{"formula": "KNi2Se2", "sg": "I4/mmm", "case": "neutral Ni vacancy, 25-site supercell, all Δμ = 0 relative to the elemental phases", "xc": "AM05", "remark": "doubtful: it includes the strain energy of another functional's geometry", "formation enthalpy [eV]": 0.4}